## the gas-phase ion-pair formation e⁻ + GaF(NH2) → GaF⁺ + NH2⁻ + e⁻
B2GP-PLYP-D3(BJ)//ωB97X-D3(BJ) results
remark: not checked against measurements
0 K thermochemical threshold energy: 11.09 eV

## the gas-phase dissociative ionization e⁻ + AsH2(OtBu) → AsH2 + OtBu⁺ (rearranged) + 2 e⁻
ωB97M-V//ωB97X-D3(BJ) results
remark: not checked against measurements
0 K thermochemical threshold energy: 8.60 eV

## gas-phase dissociative ionization e⁻ + c-C4H2F4 → C4H2F3 (SMILES F[C]1C=CC1(F)F) + F⁺ + 2 e⁻, parent molecule: 3,3,4,4-tetrafluorocyclobutene
ωB97M-V//ωB97X-D3(BJ) results
0 K thermochemical threshold energy: 22.35 eV

## the gas-phase dissociative ionization e⁻ + PH2(NH2) → PH(NH2)⁺ + H + 2 e⁻
r²SCAN-D4//ωB97X-D3(BJ) results
remark: not checked against measurements
0 K thermochemical threshold energy: 10.59 eV

## gas-phase electron-impact dissociative ionization MnBr(CO)4 + e⁻ → Br⁺ + Mn(CO)4 + 2e⁻
B2GP-PLYP-D3(BJ)//ωB97X-D3(BJ) results
remark: not checked against measurements; a ground state's spin is unsure; spin-contaminated
0 K thermochemical threshold energy: 15.16 eV

## gas-phase dissociative electron attachment e⁻ + TaCl4(NEtMe) → TaCl4⁻ + NEtMe
PBE0-D3(BJ)//ωB97X-D3(BJ) results
remark: not checked against measurements; a ground state's spin is unsure
0 K thermochemical threshold energy: 1.39 eV

## gas-phase dissociative electron attachment e⁻ + TeMe(NHMe) → Te(NHMe)⁻ + CH3
ωB97M-V//ωB97X-D3(BJ) results
remark: not checked against measurements
0 K thermochemical threshold energy: 0.58 eV

## gas-phase electron-impact dissociative ionization Te(SiH3)Cl + e⁻ → SiH3⁺ + TeCl + 2e⁻
B2GP-PLYP-D3(BJ)//ωB97X-D3(BJ) results
remark: not checked against measurements
0 K thermochemical threshold energy: 10.54 eV

## gas-phase electron-impact dissociative ionization RuO2(OH) + e⁻ → O⁺ + RuO(OH) + 2e⁻
B2GP-PLYP-D3(BJ)//ωB97X-D3(BJ) results
remark: not checked against measurements; a ground state's spin is unsure
0 K thermochemical threshold energy: 18.71 eV

## dissociative electron attachment to gas-phase ReO2F yielding O⁻ and ReOF
CCSD(T)//ωB97X-D3(BJ) results
remark: not checked against measurements; some of this molecule's thresholds have a large triples correction
0 K thermochemical threshold energy: 5.57 eV

## gas-phase dissociative electron attachment e⁻ + Ir(Me-amd)(C2H4) → Ir(C2H4) + Me-amd⁻, Me-amd: N,N'-dimethylacetamidinato
ωB97M-V//ωB97X-D3(BJ) results
remark: not checked against measurements
0 K thermochemical threshold energy: 1.91 eV

## gas-phase dissociative electron attachment e⁻ + ZrF2(NMe2) → ZrF2 + NMe2⁻
CCSD(T)//ωB97X-D3(BJ) results
remark: not checked against measurements; a ground state's spin is unsure
0 K thermochemical threshold energy: 3.75 eV

## SiBrI2⁺ + F + 2e⁻ channel in electron ionization of gaseous SiFBrI2
PBE0-D3(BJ)//ωB97X-D3(BJ) results
remark: not checked against measurements
0 K thermochemical threshold energy: 13.36 eV

## the gas-phase dissociative electron attachment e⁻ + NbI4 → NbI3⁻ + I
PBE0-D3(BJ)//ωB97X-D3(BJ) results
remark: not checked against measurements
0 K thermochemical threshold energy: 0.32 eV

## the gas-phase ion-pair formation e⁻ + RuOBr3 → RuOBr2⁺ + Br⁻ + e⁻
B2GP-PLYP-D3(BJ)//ωB97X-D3(BJ) results
remark: not checked against measurements; spin-contaminated
0 K thermochemical threshold energy: 8.18 eV

## gas-phase dissociative ionization e⁻ + RhMeF2 → RhMeF⁺ + F + 2 e⁻
CCSD(T)//ωB97X-D3(BJ) results
remark: not checked against measurements
0 K thermochemical threshold energy: 13.02 eV

## dissociative electron attachment to gas-phase MgH(NH2) yielding H⁻ and Mg(NH2)
ωB97M-V//ωB97X-D3(BJ) results
remark: not checked against measurements
0 K thermochemical threshold energy: 2.34 eV

## ionizing collision of an electron with a free NCl molecule yielding N + Cl⁺ + 2e
B2GP-PLYP-D3(BJ)//ωB97X-D3(BJ) results
remark: not checked against measurements
0 K thermochemical threshold energy: 15.54 eV

## gas-phase ion-pair formation e⁻ + YMe2(OH) → YMe2⁺ + OH⁻ + e⁻
CCSD(T)//ωB97X-D3(BJ) results
remark: not checked against measurements
0 K thermochemical threshold energy: 9.53 eV

## gas-phase ion-pair dissociation e⁻ + GaHCl2 → GaHCl⁺ + Cl⁻ + e⁻
PBE0-D3(BJ)//ωB97X-D3(BJ) results
remark: not checked against measurements
0 K thermochemical threshold energy: 8.33 eV

## gas-phase ion-pair dissociation e⁻ + SiH3(NC4H8) → SiH2(NC4H8)⁺ + H⁻ + e⁻, ligand: pyrrolidino
B2GP-PLYP-D3(BJ)//ωB97X-D3(BJ) results
remark: not checked against measurements
0 K thermochemical threshold energy: 9.24 eV

## the gas-phase dissociative electron attachment e⁻ + Ni(MeCp)F → Ni(MeCp)⁻ + F
B2GP-PLYP-D3(BJ)//ωB97X-D3(BJ) results
remark: not checked against measurements; a ground state's spin is unsure
0 K thermochemical threshold energy: 3.98 eV

## gas-phase dissociative electron attachment e⁻ + Si(NMe2)3(NEtMe) → Si(NMe2)3⁻ + NEtMe
ωB97M-V//ωB97X-D3(BJ) results
remark: not checked against measurements
0 K thermochemical threshold energy: 3.19 eV

## dissociative electron attachment to gas-phase Sb(SiH3) giving Sb⁻ + SiH3
B2GP-PLYP-D3(BJ)//ωB97X-D3(BJ) results
remark: not checked against measurements
0 K thermochemical threshold energy: 1.22 eV